First-principles data

The ligand transfer F* + AlCl(CH3)2 → Cl* + AlF(CH3)2, which hands Cl to a top Hf atom (originally bonded to 5 F and 1 O) on amorphous HfO2 with 6.7 F per nm² (1.19 nm² cell) was studied in ωB97M-V//r2SCAN+rVV10 (remark: r2SCAN+rVV10 missed its lab check on barriers; a higher saddle may lie on the way; a lower path may exist; one patch of a glass that a learned potential made; the barrier may be largely the molecule's release from another site; the surface is metastable, as it has a lower form), where its activation energy Ea, referenced to the adsorbed state equals 0.66 eV, its TS energy relative to separated reactants equals -1.25 eV, its reverse barrier height referenced to the adsorbed products equals 0.64 eV and its maximum energy climb along the path through desorption, from any state to a later one equals 1.92 eV.
The etch step *MoO2 + *F → MoO2F(g) (the Mo is an adatom, and takes F from the terrace) on Mo(110) with 3.6×10¹⁴ F/cm² on its terrace (simulation cell with a 1.12 nm² cross-section parallel to the surface) was studied in r2SCAN+rVV10 (remark: not checked against measurements; a higher saddle may lie on the way), where its Ea equals 1.10 eV and its reverse barrier height referenced to the adsorbed products equals 0.27 eV.
Within rev-vdW-DF2//r2SCAN+rVV10, the etch step *ReF + *F → ReF2(g) (the Re is an adatom, and takes F from the terrace) on Re(0001) with 3.8×10¹⁴ F/cm² on its terrace (simulation cell with a 1.05 nm² cross-section parallel to the surface) (remark: not checked against measurements) is found to have an Ea of 0.51 eV and a reverse barrier height referenced to the adsorbed products of 0.81 eV.
Within RPBE//r2SCAN+rVV10, the ligand transfer F* + Hacac → acac* + HF, which hands acac to a top Hf atom (originally bonded to 6 F) on amorphous-phase HfF4 (simulation cell with a 1.39 nm² cross-section parallel to the surface) (remark: r2SCAN+rVV10 missed its lab check on barriers; a higher saddle may lie on the way; one site of one small amorphous model) is found to have an activation energy Ea, referenced to the adsorbed state of 0.96 eV, a TS energy relative to separated reactants of 0.49 eV, a reverse barrier height referenced to the adsorbed products of 0.11 eV and a maximum energy climb along the path through desorption, from any state to a later one of 0.96 eV.
The reaction BCl3(g) + H* → BCl2* + HCl(g) (exchange with a surface group; the two bonds swap partners) at a surface Ge atom next to Ge on Si(001)-(2×1):H (cell cross-section 2.36 nm² parallel to the surface) was studied in RPBE//r2SCAN+rVV10 (remark: not checked against measurements), where its Ea (relative to the adsorbed state) equals 1.64 eV, its transition state energy with respect to the isolated reactants equals 1.84 eV, its Eb,rev referenced to the adsorbed products equals 0.75 eV and its overall barrier height, largest energy difference between any state and a later, higher one, counting desorption equals 1.84 eV.
The reaction Mo(MeCp)(CO)2(NO) → Mo(MeCp)(CO)2* + NO* (Mo(MeCp)(CO)2(NO) = dicarbonyl(methylcyclopentadienyl)(nitrosyl)molybdenum) on clean (111) surface of copper (cell footprint 0.88 nm²) was studied in rev-vdW-DF2//r2SCAN+rVV10 (remark: r2SCAN+rVV10 missed its lab check on barriers; a structure isn't fully relaxed), where its activation energy Ea referenced to the adsorbed state equals 0.61 eV and its TS energy relative to separated reactants equals -0.13 eV.
The reaction SiMe3(NMe2) → SiMe3* + NMe2* (SiMe3(NMe2) = (dimethylamino)trimethylsilane) on W native oxide, modeled as a-WO3 with 4.1 OH/nm² (cell footprint 1.46 nm²) was studied in HSE06-D3(BJ)//r2SCAN+rVV10 (remark: r2SCAN+rVV10 missed its lab check on barriers; one patch of a glass that a learned potential made), where its activation energy Ea referenced to the adsorbed state equals 0.71 eV and its TS energy relative to separated reactants equals 0.07 eV.
The reaction H(g) + Cl* → HCl(g) (abstraction by a radical) at a surface Si atom on Cl-passivated Si(110) (cell cross-section 1.25 nm² parallel to the surface) was studied in rev-vdW-DF2//r2SCAN+rVV10 (remark: r2SCAN+rVV10 missed its lab check on barriers; includes the strain of a crowded layer), where its Ea (relative to the adsorbed state) equals 0.07 eV, its transition state energy with respect to the isolated reactants equals -0.01 eV, its Eb,rev referenced to the adsorbed products equals 1.29 eV and its overall barrier height, largest energy difference between any state and a later, higher one, counting desorption equals 0.22 eV.
Within r2SCAN+rVV10, the ligand transfer F* + SiCl2(CH3)2 → Cl* + SiFCl(CH3)2, which hands Cl to a top Ti atom (originally bonded to 4 O and 2 F) on fluorinated anatase TiO2(101), with 10.3 F per nm² (simulation cell with a 1.16 nm² cross-section parallel to the surface) (remark: this method missed its lab check on barriers) is found to have an activation energy Ea, referenced to the adsorbed state of 1.27 eV, a TS energy relative to separated reactants of 0.90 eV and a reverse barrier height referenced to the adsorbed products of 0.77 eV.
The reaction benzaldehyde → C7H6O(CH3)* (in which the surface's Si-C bond parts, with what it took from the surface in brackets) on methylated amorphous SiO2 (a model of SiOCH), with 2.8 Si-CH3 and 1.4 OH per nm² (1.45 nm² cell) was studied in r2SCAN+rVV10 (remark: this method missed its lab check on barriers; a lower, reacted state exists; one patch of a glass that a learned potential made; the slab may have a lower form), where its activation energy Ea referenced to the adsorbed state equals 2.91 eV.
The etch step (*N)2(*NH)Si(OH) + HF(g) → (*N)2(*NH)SiF + H2O(g) (HF replacing OH) on β-Si3N4(0001) with 6.0 NH2 and 6.0 NH per nm² (1.50 nm² cell) was studied in RPBE//r2SCAN+rVV10 (remark: r2SCAN+rVV10 missed its lab check on barriers), where its forward barrier from the adsorbed state equals 1.85 eV, its barrier height relative to the separated reactants equals 1.41 eV and its reverse activation barrier with respect to the adsorbed final state equals 1.86 eV.
The reaction O-H* + Si(OEt)4 → O-Si(OEt)3* + EtOH (first ligand exchange) on (0001)-oriented α-Al2O3 with a hydroxylated surface, 15.3 bridge-bonded OH per nm² (cell cross-section 1.37 nm² parallel to the surface) was studied in r2SCAN+rVV10 (remark: this method missed its lab check on barriers; a lower path may exist; the saddle covers only part of the step), where its Ea (relative to the adsorbed state) equals 0.88 eV, its transition state energy with respect to the isolated reactants equals -0.19 eV, its Eb,rev referenced to the adsorbed products equals 1.36 eV and its overall barrier height, largest energy difference between any state and a later, higher one, counting desorption equals 0.88 eV.